First-principles data

Task: estimate the WC result for the monoclinic Sc2In3GaN6(100) surface in C2/m (4.8 Å thick) (remark: doubtful: it includes the strain energy of another functional's geometry).
Answer: surface energy per unit area 2.10 J/m2

Task: estimate the r²SCAN result for the tetragonal Ca5PdAu4(110) surface in P4/mmm (5.0 Å thick).
Answer: surface energy per unit area 0.67 J/m2

Task: estimate the LDA result for the orthorhombic RbAg2Cl3(100) surface in Immm (8.5 Å thick) (remark: doubtful: it includes the strain energy of another functional's geometry).
Answer: surface energy per unit area 0.31 J/m2

Task: estimate the optPBE-vdW result for the rhombohedral YNi4GaAl2(11-20) surface in R-3m (6.0 Å thick) (remark: doubtful: it includes the strain energy of another functional's geometry).
Answer: surface energy per unit area 1.56 J/m2

Task: estimate the HSE06 result for the tetragonal ScZr2Zn3(101) surface in P4/mmm (12.4 Å thick) (remark: doubtful: it includes the strain energy of another functional's geometry).
Answer: surface energy per unit area 1.83 J/m2

Q: What does GGA-PBEsol give for the (010) surface of CuAl2Se3I in Cm (9.7 Å film)?
A: The surface energy per unit area is 0.50 J/m2.

Q: What does LDA give for the (001) face of monoclinic barium molybdate(VI) in P2_1/m (14.9 Å thick) (remark: doubtful: it includes the strain energy of another functional's geometry)?
A: The surface energy per unit area is 0.37 J/m2.

Task: estimate the LDA (VWN) result for the orthorhombic TiTa2Mo(010) surface in Immm (9.2 Å thick) (remark: doubtful: it includes the strain energy of another functional's geometry).
Answer: surface energy per unit area 2.48 J/m2

Q: What does optB88-vdW give for the tetragonal Rh3Cu(100) surface in I4/mmm (7.5 Å thick) (remark: doubtful: it includes the strain energy of another functional's geometry)?
A: The surface energy per unit area is 2.30 J/m2.

Q: What does GGA-PBEsol give for the monoclinic Sc3Hf2NbN6(010) surface in C2/m (4.7 Å thick)?
A: The surface energy per unit area is 3.16 J/m2.

Q: What does HSE06 give for the tetragonal SrRu2SiP(100) surface in I4mm (8.2 Å thick) (remark: doubtful: it includes the strain energy of another functional's geometry)?
A: The surface energy per unit area is 1.85 J/m2.

Q: What does SevenNet-0 (machine-learned potential) give for the rhombohedral Nb7Rh6(10-11) surface in R-3m (13.3 Å thick)?
A: The surface energy per unit area is 2.09 J/m2.

Task: estimate the HSE06 result for the (11-20) surface of MgHfAs2 in R-3m (7.6 Å film) (remark: doubtful: it includes the strain energy of another functional's geometry).
Answer: surface energy per unit area 1.03 J/m2

Q: What does GGA-PBEsol give for the (001) surface of MoPt2 in Immm (4.1 Å film)?
A: The surface energy per unit area is 2.83 J/m2.

Q: What does r²SCAN give for the triclinic Ag3Zn4Al4(100) surface in P-1 (14.1 Å thick)?
A: The surface energy per unit area is 1.05 J/m2.

Task: estimate the r²SCAN result for the orthorhombic V3Mo(110) surface in Cmcm (14.6 Å thick).
Answer: surface energy per unit area 2.97 J/m2

Q: What does r2SCAN+SOC give for the orthorhombic La2Ni2Ga(100) surface in Cmmm (9.8 Å thick)?
A: The surface energy per unit area is 1.17 J/m2.

Task: estimate the PBEsol+D3 result for the rhombohedral CsO3Br(11-20) surface in R3m (16.1 Å thick) (remark: doubtful: it includes the strain energy of another functional's geometry).
Answer: surface energy per unit area 0.37 J/m2

Q: What does EAM (force field) give for the trigonal Co2Ni7(11-20) surface in P-31m (8.5 Å thick)?
A: The surface energy per unit area is 2.07 J/m2.

Q: What does r2SCAN+SOC give for the monoclinic Pb3S2I2(110) surface in C2/m (12.3 Å thick)?
A: The surface energy per unit area is 0.18 J/m2.

Q: What does PBEsol+D3 give for the orthorhombic CaSn4Se6(100) surface in Cmm2 (8.7 Å thick) (remark: doubtful: it includes the strain energy of another functional's geometry)?
A: The surface energy per unit area is 0.48 J/m2.

Q: What does PET-OMat-S (machine-learned potential) give for the hexagonal CaPtGe(10-10) surface in P-62m (6.1 Å thick)?
A: The surface energy per unit area is 0.82 J/m2.

Task: estimate the LDA result for the cubic ScPtAgZn(110) surface in F-43m (6.8 Å thick) (remark: doubtful: it includes the strain energy of another functional's geometry).
Answer: surface energy per unit area 1.72 J/m2

Q: What does rMS-RPBEl give for the tetragonal WRh4Pt4(100) surface in I4/mmm (8.2 Å thick) (remark: doubtful: it includes the strain energy of another functional's geometry)?
A: The surface energy per unit area is 2.59 J/m2.

Q: What does HSE06 give for the tetragonal Cs2SeF4Cl2(101) surface in I4/m (5.8 Å thick) (remark: doubtful: it includes the strain energy of another functional's geometry)?
A: The surface energy per unit area is 0.08 J/m2.

Q: What does HSE06 give for the (11-20) surface of ZrNbRuC in P-6m2 (6.2 Å film) (remark: doubtful: it includes the strain energy of another functional's geometry)?
A: The surface energy per unit area is 2.27 J/m2.

Q: What does MACE-MPA-0 (machine-learned potential) give for the beta-BFO(100) surface in Pnma (5.5 Å thick) (remark: not the ground state)?
A: The surface energy per unit area is 0.58 J/m2.

Q: What does HSE06 give for the (11-20) surface of Hf3TiAs4 in P3m1 (7.4 Å film) (remark: doubtful: it includes the strain energy of another functional's geometry)?
A: The surface energy per unit area is 1.52 J/m2.

Task: estimate the HSE06 result for the trigonal Y3Sb2Te(11-20) surface in P-3m1 (8.6 Å thick) (remark: doubtful: it includes the strain energy of another functional's geometry).
Answer: surface energy per unit area 1.01 J/m2

Task: estimate the optB86b-vdW result for the (010) surface of BeGeN2 in Pna21 (14.8 Å film) (remark: doubtful: it includes the strain energy of another functional's geometry).
Answer: surface energy per unit area 2.29 J/m2

Q: What does r2SCAN+rVV10 give for the cubic iron monosilicide(110) surface in Pm-3m (9.7 Å thick) (remark: doubtful: it includes the strain energy of another functional's geometry)?
A: The surface energy per unit area is 2.23 J/m2.

Q: What does PET-OMat-S (machine-learned potential) give for the orthorhombic Nb2TiVO8(010) surface in Imm2 (10.0 Å thick) (remark: doubtful: a label or description may not fit the structure that was computed)?
A: The surface energy per unit area is 0.74 J/m2.